Computed values

CaBr₂, neutral vacancy on the Br sublattice (VBr) in a sheet, supercell size: 36 atoms / r²SCAN (remark: doubtful) / ionization energy 4.31 eV